- Sr3Ca2Al5Sn (P-6m2), neutral Sr vacancy (5-fold site), 33-atom cell: r2SCAN meta-GGA mean outward shift of the defect site's first shell of neighbours -0.121 Å, largest shift of a host atom 0.288 Å
- LaRu2Ge2 (I4/mmm, no. 139), (100) face, 8.5 Å film: HSE06 hybrid DFT work function 4.1 eV
- calcium metavanadate (C2/m, no. 12), germanium incorporated on the oxygen sublattice (site 3 of 3), 1 in 18: r2SCAN meta-GGA substitution energy 4.7 eV
- MgCd2SSe2 (Cmc21, no. 36), bismuth incorporated on the selenium sublattice, 1 in 12: SCAN0 net spin moment of the cell 1 μB, largest spin moment on one atom 0.339 μB
- niobium monosulfide (P-3m1, no. 164), tin incorporated on the niobium sublattice, 1 in 18: r2SCAN meta-GGA lattice constant a 3.336 Å, lattice constant c 6.684 Å, mean distance from the doped site to its 6 nearest neighbours 2.705 Å, change in volume per atom 3.194 %
- Ba5Al5P (P-6m2): r2SCAN+SOC density of states within about 0.4 eV of the Fermi level 0.373 states/eV per atom
- Mg2ZnHgF4 (P2/m, no. 10): r2SCAN meta-GGA density 4.931 g/cm³, mean distance to the nearest neighbour 2.236 Å
- Mg5In6Al (Immm, no. 71): r2SCAN meta-GGA volume 22 Å³/atom
- HfZrSn2Se8 (P3m1, no. 156), phosphorus incorporated on the selenium sublattice (site 7 of 8), 1 in 32: HSE06+D3(BJ) calculated widest gap near the Fermi level 0.854 eV, calculated gap between filled and empty levels 0.000 eV
- Pd4AuZn5 (P4/mmm, no. 123), (110) face, 6.1 Å film: DFT (PBEsol) surface energy 1.4 J/m2
- Ta5Mo3 (P4/mmm, no. 123), (110) face, 9.1 Å film: DFT (PBEsol) surface energy 2.8 J/m2
- Sc4C2Bi (R-3m, no. 166): r2SCAN meta-GGA lattice constant a 3.397 Å, lattice constant c 39.03 Å
- barium cobalt tantalate (P-3m1, no. 164), neutral oxygen-site vacancy (next to 2 Ta), 30-atom cell, from the pure elements: r2SCAN meta-GGA formation energy 6.5 eV
- TiAu4 (I4/m, no. 87), hafnium incorporated on the gold sublattice, 4.17% Hf: optB88-vdW density of states within about 0.4 eV of the Fermi level 0.690 states/eV per atom
- Ga2S2Te, I substituting for Te in a sheet, 1 in 12: rev-vdW-DF2 (remark: doubtful: it includes the strain energy of another functional's geometry) substitution energy -0.9 eV
- HfW3C4 (C2/m, no. 12): HSE06 hybrid DFT (remark: doubtful: it includes the strain energy of another functional's geometry) formation energy -0.1 eV/atom
- Hf3VTe8 (R-3m, no. 166), 2D slab, 2 layers: DFT-LDA (remark: doubtful) net magnetic moment 0.1 μB/atom
- UAsTe (P4/nmm, no. 129), neutral uranium-site vacancy, 24-atom cell, from the pure elements: MACE-MPA-0 (machine-learned potential) formation energy 2.1 eV
- CsCd4P3 (P4/mmm, no. 123), neutral hydrogen interstitial defect, 32-atom cell, from the pure elements: PET-OMat-S (machine-learned potential) formation energy 0.4 eV
- YTa2N4 (Cmcm, no. 63), arsenic incorporated on the nitrogen sublattice (next to 3 Ta and 2 Y), 1 in 24: DFT-LDA density of states within about 0.4 eV of the Fermi level 0.186 states/eV per atom
- V5Pd7 (C2/m, no. 12), (100) face, 12.2 Å film: DFT (PBEsol) calculated band gap 0.0 eV
- PtPdGe4 (R-3m, no. 166), neutral germanium-site vacancy (next to 1 Pd and 3 Pt), 24-atom cell, from the pure elements: MACE-MPA-0 (machine-learned potential) formation energy 0.7 eV
- HfAgGe2 (P4/nmm, no. 129), (101) face, 3.6 Å film: HSE06 hybrid DFT (remark: doubtful: it includes the strain energy of another functional's geometry) surface energy 1.4 J/m2
- Th4PNAs2O2 (Pm, no. 6): DFT (PBEsol) hole mass (harmonic mean over directions) 0.799 m_e, highest zone-centre vibration of the computed cell 470.6 cm⁻¹
- Sc3Rh4Zn (R-3m), (10-10) surface, 5.1 Å film: PET-OMat-S (machine-learned potential) surface energy 1.7 J/m2
- Cu2In2S3Te (C2, no. 5): mBEEF calculated widest gap near the Fermi level 0.430 eV, calculated gap between filled and empty levels 0.430 eV
- TiNi2Cu (P4/mmm): DFT-LDA (remark: doubtful: it includes the strain energy of another functional's geometry) formation energy -0.3 eV/atom
- Sc4Ir3 (R-3m, no. 166), (0001) face, 21.9 Å film: r2SCAN meta-GGA density of states within about 0.2 eV of the Fermi level 0.570 states/eV per atom
- Mo2Se3Te (P-1): OFR2 density of states within about 0.4 eV of the Fermi level 0.303 states/eV per atom
- Cu4MnSe4 (I-42m, no. 121), (001) face, 16.7 Å film: BLYP net magnetic moment 0.3 μB/atom
- Zr3Ti2Sb3 (P63/mcm), W substituting for Ti, 1 in 8: rev-vdW-DF2 (remark: doubtful: it includes the strain energy of another functional's geometry) substitution energy 2.2 eV
- Mg2Pb2S3Se (Pm): HSE06 hybrid DFT calculated widest gap near the Fermi level 1.302 eV, calculated gap between filled and empty levels 1.302 eV